Crystal  Space group  System  Theory  Remark  Highest-frequency Γ mode without LO–TO splitting [cm⁻¹]
ordered BaSe0.25Te0.75  No. 65  -  hybrid DFT (HSE06)  without LO-TO splitting  121
Al2GaMn  No. 139  -  DFT-LDA  without LO-TO splitting  393
Al2GaN3  No. 129  biaxially strained by +2.4% in the (110) plane  DFT (PBEsol)  without LO-TO splitting  751
Cs3FrBr4  No. 65  -  DFT (r2SCAN)  without LO-TO splitting  84